Simulation summary

- orthorhombic Ag₂Na₄PSb (Amm2): HSE06 calculated band gap 1.17 eV
- monoclinic Sr₂O₅I (C2): r²SCAN+D3(BJ)-ATM formation energy -1.87 eV/atom
- tetragonal NiLa₂P₂ (I4/mmm), +1.5% biaxial strain in the (100) plane: HSE06 calculated band gap 0.00 eV
- tetragonal PtSnO₄ (I4₁md): HSE06 volume 11.4 Å³/atom
- monoclinic ZnSnMg₄O₆ (C2/m): HSE06 mean distance from the Sn site to its 6 nearest neighbours 2.404 Å
- cubic GaY₃N (Pm3̄m), +0.8% uniaxial strain along [001]: PBEsol phonon-limited resistivity at 300 K 25.5 μΩ cm
- trigonal AlMgTlCl₆ (P312): LDA hole mass (harmonic mean over directions) 0.641 m_e
- trigonal MoTa₂ (P3̄m1): PBEsol (remark: without LO-TO splitting) highest zone-center phonon frequency 216 cm-1